| compound | symmetry | case | method | remark | hole mass (harmonic mean over directions) [m_e] |
|---|---|---|---|---|---|
| ordered InSe$_{0.75}$S$_{0.25}$ | No. 156 | - | LDA | - | 0.104 |
| InGaAl2O6 | Cm | - | PBEsol | - | 3.175 |
| SnS | - | 2D form | MS2 | doubtful | 0.266 |
| InGa$_3$Se$_3$S | No. 156 | at 1 gigapascals | PBE+D3(BJ) | - | 0.222 |